Computed values

Crystal & Functional & Remark & Adatom binding energy relative to the free atom (negative = bound) [eV] \\
\hline
a single Co adatom on bare wurtzite ZnO(10-10) & rev-vdW-DF2 & the same calculation in r2SCAN+rVV10 missed its lab check on metal adatoms; functionals disagree on its spin & -2.584 \\